With r²SCAN+rVV10, we obtain for Zr–Hf–Ti–La–O glass (12.7 at.% Zr, 9.3 at.% Hf, 6.5 at.% Ti, 5.8 at.% La and 65.7 at.% O) (remark: a learned potential made the glass) a dens. of 6.454 g/cm^3, a Young's modulus E of 126 GPa, a mean cation coordination number of 6.54, an average bond distance of 2.169 Å and an energy of formation ΔE$_{f}$ of -3.65 eV per atom.

With r²SCAN+rVV10, we obtain for Al–Mg–Si–O glass (29.2 at.% Al, 10.4 at.% Mg, 2.1 at.% Si and 58.3 at.% O) (remark: a learned potential made the glass) a dens. of 3.026 g/cm^3, a Young's modulus E of 138 GPa, a mean cation coordination number of 4.57, an average bond distance of 1.854 Å and an energy of formation ΔE$_{f}$ of -3.15 eV per atom.

Calculations on amorphous Si73Al22Zn5 oxide with r²SCAN with HSE06's shift (remark: a learned potential made the glass) yield a theoretical optical band gap (Tauc) of 6.21 eV and a RI at 633 nm of 1.499.

With r²SCAN+rVV10, we obtain for Al–La–O–N glass (30.6 at.% Al, 11.3 at.% La, 48.2 at.% O and 9.9 at.% N) (remark: a learned potential made the glass) a dens. of 4.248 g/cm^3, a Young's modulus E of 119 GPa, a mean cation coordination number of 4.90, an average bond distance of 2.076 Å and an energy of formation ΔE$_{f}$ of -3.02 eV per atom.